cubic Y₂O₃, bismuth replacing yttrium (BiY), charge +1, spin 1/2, on the Y site with 6 O at a mean 2.28 Å, about S6 symmetry, nucleus: Y with 6 O at 2.28 to 2.30 Å, 5.31 Å from the atom with the most spin, mean of 6 alike; r2SCAN on HSE06 geometries (remark: this charge is never the stable one; the isotropic part lacks core polarization); isotropic HFCC of ⁸⁹Y: -1.05 MHz; Y-89 axial HFCC b (A∥ = a_iso + 2b): -0.07 MHz